| Crystal | Space group | System | Method | Remark | Result |
|---|---|---|---|---|---|
| K₂MnO₁₁U₃ | R3̄c | at T = 300 K | r2SCAN+U | - | single-grain lattice thermal conductivity κl (a axis, 100 nm grain) 1.9 W m-1 K-1; phonon thermal conductivity in the b direction inside one 100 nm grain 1.9 W m-1 K-1; c-axis κph within one 100 nm crystallite 1.6 W m-1 K-1 |
| ordered ZnSnSb₁.₅P₀.₅ | C2 | electron transport | r2SCAN with spin–orbit coupling | The undoped crystal's own electrons and holes change the coefficient by 10 μV/K or more up to 10¹⁹ per cm³ at 600 K and up to 10¹⁹ at 900 K, and the second set's often at heavier doping and lower temperature too. Those values hang on the gap, and on giving electrons and holes the same relaxation time. r2SCAN usually makes a gap too narrow. HSE06 gives these bands a gap of 0.55 eV | maximum power factor per unit relaxation time (PF/τ) for Seebeck magnitudes ≥ 100 μV/K at 300 K 4.4 ×10¹⁰ W/(m K² s); maximum power factor per unit relaxation time (PF/τ) for Seebeck magnitudes ≥ 100 μV/K at 600 K 23 ×10¹⁰ W/(m K² s) |
| GeInSe | R3̄m | p-type carriers | HSE06 with spin–orbit coupling | - | thermopower at 900 K for a doping level of 1e+18 cm⁻³ 478 uV/K; thermopower at 900 K for a doping level of 1e+19 cm⁻³ 338 uV/K; thermopower at 900 K for a doping level of 1e+20 cm⁻³ 160 uV/K |
| CsFO₇P₂Si | P2₁ | - | r2SCAN | - | frequency of the highest polar LO mode 1289 cm-1 |
| ErV2Al20 | Fd-3m | - | r2SCAN | - | phonon free energy at 50 K 45 meV/atom; phonon free energy at 100 K 43 meV/atom; phonon free energy at 200 K 31 meV/atom; phonon free energy at 298 K 10 meV/atom; phonon free energy at 600 K -96 meV/atom; phonon free energy at 1000 K -295 meV/atom |
| F₇ScSr₂ | P2₁/c | - | r2SCAN | - | Sr phonon band center 142 cm-1; Sc phonon band center 308 cm-1; F phonon band center 277 cm-1 |
| I₆Rb₄Yb | R3̄c | - | r2SCAN and r2SCAN+rVV10 | - | optical dielectric constant 3.13; ionic dielectric constant 2.60; refractive index (RI) 1.77; linear birefringence 0.001; sub-gap reflectivity R 0.077; αe 48.6 Å³ per formula unit |
| Sb₂Se₃ | C2/m | - | r2SCAN with spin–orbit coupling | The undoped crystal's own electrons and holes change the coefficient by 10 μV/K or more up to 10¹⁸ per cm³ at 600 K and up to 10¹⁹ at 900 K, and the second set's often at heavier doping and lower temperature too. Those values, of which some even have their sign reversed, hang on the gap, and on giving electrons and holes the same relaxation time. r2SCAN usually makes a gap too narrow. HSE06 gives these bands a gap of 0.75 eV | undoped electrical conductivity over relaxation time along the third principal axis at 300 K 2.5e-05 ×10¹⁸ per Ω m s; undoped electrical conductivity over relaxation time along the third principal axis at 600 K 0.023 ×10¹⁸ per Ω m s; undoped electrical conductivity over relaxation time along the third principal axis at 900 K 0.28 ×10¹⁸ per Ω m s |